DFT results

GaInS2 in Pmn2_1, (1 0 0) slab, 7.5 Å thick layer by r²SCAN+D3(BJ) (remark: doubtful: it includes the strain energy of another functional's geometry) → surface energy σ 0.7 J/m^2
lithium nitride hydride in I4_1/a, (0 0 1) slab, 7.4 Å thick layer by r2SCAN → surface energy σ 0.9 J/m^2
delta-Al3Ni2, (10-10) slab, 3.5 Å thick layer by PET-OMat-S (machine-learned potential) → surface energy σ 2.1 J/m^2
ilmenite nickel titanate, (0001) slab, 9.0 Å thick layer by rigid-ion Morse (force field) → surface energy σ 1.7 J/m^2
hafnium titanate in P2_1/m, (0 1 0) slab, 3.6 Å thick layer by PBEsol (remark: doubtful: it includes the strain energy of another functional's geometry) → surface energy σ 0.6 J/m^2
NiIrSi2 in Pmc2_1, (0 1 0) slab, 11.9 Å thick layer by MACE-MPA-0 (machine-learned potential) → surface energy σ 2.4 J/m^2
NiCo in Pmmn, (0 0 1) slab, 12.8 Å thick layer by PBEsol → surface energy σ 3.5 J/m^2
In5NP3As in Imm2, (0 1 0) slab, 4.1 Å thick layer by r²SCAN+D3(BJ) → surface energy σ 0.7 J/m^2
NiAs-type chromium monotelluride, (10-10) slab, 7.0 Å thick layer by LDA (remark: doubtful: it includes the strain energy of another functional's geometry) → surface energy σ 0.7 J/m^2
wurtzite gallium arsenide in P6_3mc, (10-10) slab, 14.0 Å thick layer by PBE → surface energy σ 0.5 J/m^2 [experimental value: GaAs (F-43m): surface energy = 0.87 J/m² ((110) face, fracture energy, fracture experiments)]
η-AuSn4 in Ccce, (110) surface, 11.6 Å film by PBE → surface energy σ 0.4 J/m^2
wurtzite AlAs in P63mc, (10-10) surface, 10.5 Å film by revPBE (remark: doubtful: it includes the strain energy of another functional's geometry) → surface energy σ 0.6 J/m^2